Calculated properties

Ta2NbSi6 (C222)
functional: GGA-PBEsol
lattice constant a: 4.765 Å
lattice parameter b: 8.256 Å
unit cell dimension c: 6.560 Å
mass per unit volume: 8.021 g/cm3
⟨dNN⟩: 2.566 Å
shortest interatomic distance: 2.550 Å